Computed values

SiO2/Si(001) stack (structure 2), Si atom (bonded to 1 H at 1.49 Å, 1 O at 1.63 Å and 2 Si at 2.29 to 2.32 Å; bonded to the added H; 2.3 Å into the Si from the interface) at an O vacancy with added H (charge 0; spin moment 1 μB; 1.1 Å into the Si from the interface) in a stack | PBEsol ΔSCF on HSE06 geometries (remark: atoms' shifts narrowly missed their lab check; one small model of the interface; the mean of any spin-split line; the passivant doesn't stay bonded at the defect; the frozen core made Si's shifts 12% too large in test molecules) | Si 2p binding energy minus its mean over interior atoms of the silicon without the defect 0.59 eV